First-principles data

- hexagonal Fe2(TeO3)3 (P63/m, #176): r²SCAN heat of formation -1.25 eV atom⁻¹
- orthorhombic Sr8Ca7CuO16 (strontium calcium copper oxide) (Fmmm, #69): r²SCAN0 heat of formation -2.85 eV atom⁻¹
- rhombohedral Ba6Ti3Te2O18 (R-3m, #166): r²SCAN heat of formation -2.79 eV atom⁻¹
- tetragonal SrNb2O3 (strontium niobium oxide) (I4/mmm, #139): r²SCAN heat of formation -2.51 eV atom⁻¹
- RbLaTa2O7 (P4/mmm): HSE06 heat of formation -3.04 eV atom⁻¹
- NiAl2O4 (Fd-3m): r²SCAN heat of formation -2.64 eV atom⁻¹; vs experiment: formation enthalpy -1915.9 kJ/mol (298 K)
- tetragonal Ba-Zr-Ru compound BaZr2Ru3 (P4/mmm, #123): PBEsol heat of formation -0.17 eV atom⁻¹
- La3Ge2 (R-3): PBEsol heat of formation -0.74 eV atom⁻¹